At the PET-OMAD-S+D3(BJ) (machine-learned potential) level, ordered K1.5Rb0.5CdCl2Br2 in Amm2, no. 38 shows a cell volume per atom of 30 A^3/atom. According to r²SCAN, a (100)-oriented BaPd2Al5 surface in Immm, no. 71 (film thickness 10.4 Å) has a surface energy γ of 1.2 J/m2. At the HSE06 level, a Sb-for-Te substitution (Sb(Te)) in KAuTe2 in P4/mbm, no. 127 (site fraction 1/16) shows an a of 8.287 Å, a unit-cell parameter c of 4.016 Å, a doped-site bond distance d_avg, averaged over the 2 nearest neighbours of 2.649 Å and an atomic volume change ΔΩ/Ω_0 of -0.196 %. At the HSE06 level, a Ni-for-Si substitution (Ni(Si)) (4-fold site) in Sr2MgAu4Si3 in P-4m2, no. 115 (site fraction 1/12) (remark: doubtful) shows a substitution energy E_sub of 1.2 eV.